Calculated properties

LaBiAl₂Mo₂O₁₂ in Pc by r²SCAN+U → crystallographic density Dx 6.15 g/cm³
KBaBiUO₇ in P2₁/m by Boltzmann equation in r²SCAN → relative coherence contribution to the lattice thermal conductivity at room temperature (BTE, r2SCAN) 29.05 %, max-to-min anisotropy ratio of the phonon thermal conductivity at room temperature from r²SCAN BTE calculations 1.20, lowest principal lattice thermal conductivity at room temperature from the phonon Boltzmann equation with r2SCAN force constants 1.31 W/mK, ⟨Γ/ω⟩ (phonon BTE, r2SCAN, 300 K) 5.26 %, Tr(κL)/3 at room temperature from DFT (r2SCAN) and the Boltzmann transport equation 1.47 W/mK
CoAsTe in P2₁3 by DFT-HSE06 → calculated minimum direct band gap 1.16 eV
CoNiBe₃ in I4mm by DFT-r2SCAN → formation enthalpy -0.31 eV atom⁻¹
Ti₆MnFe₁₄Si₇ in R3 by r²SCAN+DMFT at 600 K with a fixed double counting → sensitivity of the electrical resistivity to a factor-of-ten decrease in the assumed scattering rate 24 %, κe(600 K) from paramagnetic DMFT 0.5 W/mK
Tl2Sb2O(PO4)2 in P21/c by DFT-r2SCAN → crystallographic density Dx 5.24 g/cm³, ΔE vs. competing phases 18 meV per atom, cohesive energy of the solid 4.59 eV atom⁻¹
Mn2Co in I4/mmm by DFT-r2SCAN → average volume per atom 12.6 Å³ per atom
Tb₄FeCr₃O₁₂ in P-1, temperature: 300 by Boltzmann equation in r²SCAN+rVV10 (remark: without scattering by spins) → r²SCAN+rVV10 κl,avg at room temperature 8 W/mK, lowest principal lattice thermal conductivity at room temperature from the phonon Boltzmann equation with r2SCAN force constants 7.83 W/mK, max-to-min anisotropy ratio of the phonon thermal conductivity at room temperature from r²SCAN BTE calculations 1.06